DFT results

We ran vdW-DF3-opt2 on Au2BrCs3 (space group Immm, no. 71) (pressurized to 2 GPa) (remark: without LO-TO splitting) and found that its highest zone-center phonon is 110 cm-1.